DFT results

compound; space group; case; theory; averaged surface energy E_surf [J/m^2]; tensile surface stress averaged over both faces and all in-plane directions [N/m]
Ru₂TiSi (111); Fm3̄m; terminated by Ti over Ru and, on the other side, terminated by Ru over Si; r2SCAN; 3.17; 3.3